Computed values

[LDA] Sn2GeSi (No. 156): calculated HOMO-LUMO gap = 0.000 eV
[r2SCAN] Bi4Te5S, ultrathin sheet (remark: doubtful): EA = 4.36 eV
[PBEsol] zinc silicon nitride (11-20) surface (No. 166), thickness t = 4.2 Å: electron work function = 4.51 eV
[PBE] Zn2Cd3SSe2Te2 (No. 8): me* = 0.07 mₑ
[PBE] MoSi3C4 (11-20) surface (No. 156), thickness t = 6.2 Å: EA = 4.79 eV
[r2SCAN] CaCo2As2 (101) surface (No. 139), thickness t = 7.5 Å: net magnetic moment μ = 0.37 μ_B/atom
[PBEsol] fluorite-type platinum dialuminide (111) surface, thickness t = 13.6 Å: electron work function = 4.23 eV
[PBEsol] V4Zn5 (No. 139): lattice parameter along the a axis = 8.707 angstrom, cell length c = 3.159 angstrom; vs observed: a = 8.91, c = 3.22 Å
[PBE] SiGe (I-4m2) (remark: doubtful: it includes the strain energy of another functional's geometry): formation energy = 0.02 eV atom⁻¹
[PBE+D3(BJ)] In4TeS3, ultrathin sheet (remark: doubtful): ionisation energy = 5.56 eV
[r2SCAN+D3(BJ)] InSb3Te6 (R3m): lattice parameter along the a axis = 4.279 angstrom, cell length c = 61.16 angstrom
[PBE] TiVSi2 (No. 71): density of states within about 0.2 eV of the Fermi energy = 0.633 states/eV per atom, avg. Fermi velocity vF = 4.132 10⁵ m/s
[revTPSS] Mn4Ru2SiGe (No. 115) (remark: doubtful: the average over energy may be far from the value at the Fermi level itself, and can even change the other way): spin polarization around the Fermi energy = 85.06 %
[rev-vdW-DF2] SnGeSe2 (No. 26), ultrathin sheet, 3 monolayers: cleavage energy = 0.52 J m⁻²
[PBE] AlB3N4, ultrathin sheet: mean 2D Young's modulus = 182.3 N/m
[PBEsol] CoNiSi4, film, in (11-20) orientation,, ~9 Å slab cut parallel to {110} of the cubic parent structure, with Pt occupying the outermost Co sites: mean distance to the closest neighbouring atom = 2.309 angstrom, z_max − z_min of the atomic positions = 7.769 angstrom, nearest-neighbour distance from a substitution site to the rest of the slab = 2.430 angstrom